First-principles data

antipolar orthorhombic (Pbca) ZrO2 with V on 12.5% of the cation sites and N on 6.25% of the anion sites, stress-free, one quasi-random Zr28V4O60N4 cell | r2SCAN meta-GGA (remark: not checked against measurements) | shortest axis of the pseudocubic unit cell: 5.005 Å | b<sub>pc</sub> (a<sub>pc</sub> ≤ b<sub>pc</sub> ≤ c<sub>pc</sub>): 5.075 Å | long-axis lattice parameter of the pseudocubic cell: 5.228 Å
antipolar orthorhombic (Pbca) ZrO2 with Ga on 6.25% of the cation sites and compensating vacancies on 1.56% of the O sites, clamped to the polar phase's (001) plane at -3% biaxial strain, in its own lowest orientation, one quasi-random Zr30Ga2O63 cell | DFT-LDA (remark: not checked against measurements) | shortest axis of the pseudocubic unit cell: 4.857 Å | b<sub>pc</sub> (a<sub>pc</sub> ≤ b<sub>pc</sub> ≤ c<sub>pc</sub>): 5.041 Å | long-axis lattice parameter of the pseudocubic cell: 5.239 Å
HfO<sub>2</sub> in the monoclinic P21/c phase, anion-doped with S on 6.25% of anion sites, no external stress, supercell composition Hf<sub>32</sub>O<sub>60</sub>S<sub>4</sub> | DFT-LDA (remark: not checked against measurements) | shortest axis of the pseudocubic unit cell: 5.099 Å | b<sub>pc</sub> (a<sub>pc</sub> ≤ b<sub>pc</sub> ≤ c<sub>pc</sub>): 5.151 Å | long-axis lattice parameter of the pseudocubic cell: 5.232 Å
Nd-substituted polar orthorhombic ZrO<sub>2</sub> with Nd on 6.25% of cation sites and 1.56% of the O sites vacant to compensate it, Zr<sub>30</sub>Nd<sub>2</sub>O<sub>63</sub> SQS supercell, one configuration, matched to the polar phase's (001) plane at -2% biaxial strain, own lowest-energy orientation | r2SCAN+rVV10 (remark: not checked against measurements) | shortest axis of the pseudocubic unit cell: 4.982 Å | b<sub>pc</sub> (a<sub>pc</sub> ≤ b<sub>pc</sub> ≤ c<sub>pc</sub>): 5.189 Å | long-axis lattice parameter of the pseudocubic cell: 5.316 Å
antipolar orthorhombic (Pbca) Hf0.5Zr0.5O2 with Sr on 3.12% of the cation sites and compensating vacancies on 1.56% of the O sites, clamped to the polar phase's (001) plane at -1% biaxial strain, in its own lowest orientation, one quasi-random Zr16Hf15SrO63 cell | r2SCAN meta-GGA (remark: not checked against measurements) | shortest axis of the pseudocubic unit cell: 5.007 Å | b<sub>pc</sub> (a<sub>pc</sub> ≤ b<sub>pc</sub> ≤ c<sub>pc</sub>): 5.133 Å | long-axis lattice parameter of the pseudocubic cell: 5.225 Å
tetragonal (P42/nmc) HfO2 with Ba on 3.12% of the cation sites and Ta on 6.25% of the cation sites, stress-free, one quasi-random Hf29Ta2BaO64 cell | r2SCAN+rVV10 (remark: not checked against measurements; the tetragonal cell is distorted, and is tetragonal only on average) | shortest axis of the pseudocubic unit cell: 5.093 Å | b<sub>pc</sub> (a<sub>pc</sub> ≤ b<sub>pc</sub> ≤ c<sub>pc</sub>): 5.096 Å | long-axis lattice parameter of the pseudocubic cell: 5.161 Å
magnesium-doped Hf<sub>0.25</sub>Zr<sub>0.75</sub>O<sub>2</sub>, monoclinic P21/c polymorph, 3.12% cation-site substitution, 1.56% of O sites vacant as compensation, zero external stress, random alloy modelled by one Zr<sub>24</sub>Hf<sub>7</sub>MgO<sub>63</sub> SQS | r2SCAN+rVV10 (remark: not checked against measurements) | shortest axis of the pseudocubic unit cell: 5.128 Å | b<sub>pc</sub> (a<sub>pc</sub> ≤ b<sub>pc</sub> ≤ c<sub>pc</sub>): 5.206 Å | long-axis lattice parameter of the pseudocubic cell: 5.291 Å
polar orthorhombic (Pca21) HfO2 with uncompensated vacancies on 3.12% of the O sites, clamped to the polar phase's (001) plane at +2% biaxial strain, in its own lowest orientation, Hf32O62 cell | DFT (PBEsol) (remark: not checked against measurements) | shortest axis of the pseudocubic unit cell: 4.947 Å | b<sub>pc</sub> (a<sub>pc</sub> ≤ b<sub>pc</sub> ≤ c<sub>pc</sub>): 5.115 Å | long-axis lattice parameter of the pseudocubic cell: 5.332 Å
antipolar orthorhombic (Pbca) ZrO2 with N on 1.56% of the anion sites and F on 1.56% of the anion sites, no external stress, supercell composition Zr<sub>32</sub>O<sub>62</sub>NF | r2SCAN+rVV10 (remark: not checked against measurements) | shortest axis of the pseudocubic unit cell: 5.038 Å | b<sub>pc</sub> (a<sub>pc</sub> ≤ b<sub>pc</sub> ≤ c<sub>pc</sub>): 5.093 Å | long-axis lattice parameter of the pseudocubic cell: 5.260 Å
antipolar orthorhombic (Pbca) Hf0.5Zr0.5O2 with Al on 12.5% of the cation sites and compensating vacancies on 3.12% of the O sites, clamped to the polar phase's (001) plane at 0% biaxial strain, in its own lowest orientation, one quasi-random Hf14Zr14Al4O62 cell | r2SCAN+rVV10 (remark: not checked against measurements) | shortest axis of the pseudocubic unit cell: 4.997 Å | b<sub>pc</sub> (a<sub>pc</sub> ≤ b<sub>pc</sub> ≤ c<sub>pc</sub>): 5.013 Å | long-axis lattice parameter of the pseudocubic cell: 5.228 Å
antipolar o-Hf<sub>0.75</sub>Zr<sub>0.25</sub>O<sub>2</sub> (Pbca) with Ti substituted at 6.25% of the cation sites, zero external stress, random alloy modelled by one Hf<sub>23</sub>Zr<sub>7</sub>Ti<sub>2</sub>O<sub>64</sub> SQS | r2SCAN meta-GGA (remark: not checked against measurements) | shortest axis of the pseudocubic unit cell: 4.996 Å | b<sub>pc</sub> (a<sub>pc</sub> ≤ b<sub>pc</sub> ≤ c<sub>pc</sub>): 5.056 Å | long-axis lattice parameter of the pseudocubic cell: 5.222 Å
antipolar orthorhombic (Pbca) HfO2 with Ga on 9.38% of the cation sites and V on 9.38% of the cation sites, stress-free, one quasi-random Hf26Ga3V3O64 cell | r2SCAN+rVV10 (remark: not checked against measurements) | shortest axis of the pseudocubic unit cell: 4.941 Å | b<sub>pc</sub> (a<sub>pc</sub> ≤ b<sub>pc</sub> ≤ c<sub>pc</sub>): 5.011 Å | long-axis lattice parameter of the pseudocubic cell: 5.174 Å
La-substituted polar orthorhombic HfO<sub>2</sub> with La on 12.5% of cation sites and 3.12% of the O sites vacant to compensate it, Hf<sub>28</sub>La<sub>4</sub>O<sub>62</sub> SQS supercell, one configuration, matched to the polar phase's (001) plane at 0% biaxial strain, own lowest-energy orientation | DFT (PBEsol) (remark: not checked against measurements) | shortest axis of the pseudocubic unit cell: 5.091 Å | b<sub>pc</sub> (a<sub>pc</sub> ≤ b<sub>pc</sub> ≤ c<sub>pc</sub>): 5.140 Å | long-axis lattice parameter of the pseudocubic cell: 5.261 Å
tetragonal (P42/nmc) Hf0.25Zr0.75O2 with Sr on 6.25% of the cation sites and compensating vacancies on 3.12% of the O sites, stress-free, one quasi-random Zr23Hf7Sr2O62 cell | DFT-LDA (remark: not checked against measurements; the tetragonal cell is distorted, and is tetragonal only on average; nearer to cubic than to tetragonal) | shortest axis of the pseudocubic unit cell: 5.074 Å | b<sub>pc</sub> (a<sub>pc</sub> ≤ b<sub>pc</sub> ≤ c<sub>pc</sub>): 5.080 Å | long-axis lattice parameter of the pseudocubic cell: 5.093 Å
antipolar orthorhombic (Pbca) Hf0.5Zr0.5O2 with Se on 3.12% of the anion sites, zero external stress, random alloy modelled by one Hf<sub>16</sub>Zr<sub>16</sub>O<sub>62</sub>Se<sub>2</sub> SQS | r2SCAN meta-GGA (remark: not checked against measurements) | shortest axis of the pseudocubic unit cell: 5.077 Å | b<sub>pc</sub> (a<sub>pc</sub> ≤ b<sub>pc</sub> ≤ c<sub>pc</sub>): 5.111 Å | long-axis lattice parameter of the pseudocubic cell: 5.292 Å
antipolar orthorhombic (Pbca) HfO2 with Al on 12.5% of the cation sites, Si on 6.25% of the cation sites and compensating vacancies on 3.12% of the O sites, stress-free, one quasi-random Hf26Al4Si2O62 cell | r2SCAN+rVV10 (remark: not checked against measurements) | shortest axis of the pseudocubic unit cell: 4.940 Å | b<sub>pc</sub> (a<sub>pc</sub> ≤ b<sub>pc</sub> ≤ c<sub>pc</sub>): 5.012 Å | long-axis lattice parameter of the pseudocubic cell: 5.144 Å